DFT results

Cs2TeBr2F4 in I4/mmm, tetragonal by DFT-r2SCAN → formation energy -2.15 eV/atom
K2Ni3S2 in R-3m, rhombohedral by DFT-r2SCAN → volume 23.5 Å³/atom
Rb2HgS2 in C2/m by r2SCAN+rVV10 → magnetic moment 0.00 μB/atom
TlMoO3 in P4mm by DFT-r2SCAN → volume 16.5 Å³/atom
NaMnH3 in R-3m, rhombohedral by DFT-r2SCAN → magnetic moment 0.00 μB/atom
RbNiI3 in P63/mmc, hexagonal by r2SCAN+rVV10 → lead of parallel spins with both orders on one structure -26.2 meV per magnetic atom, change of the lead of parallel spins for each 1% more volume 2.01 meV per magnetic atom, excess volume of parallel spins over the opposed order 0.98 %, size of the moments with parallel spins over that in the opposed order 1.01, share of the antiparallel order's lead that 1% more volume takes away 7.7 %, lead of the antiparallel order, with both orders on one structure 26 meV per magnetic atom
IrBS3 in P-31m, trigonal by DFT-r2SCAN → density 6.00 g/cm³, cohesive energy 4.89 eV/atom, states at Fermi level 0.182 per eV per atom
FeIr3Ga2 in P-3m1 by DFT-PBE → largest atomic moment 3.12 μB, magnetisation 0.58 T, size of the spin polarisation at Fermi level 71 %, lead of parallel spins over the best other order 13 meV per magnetic atom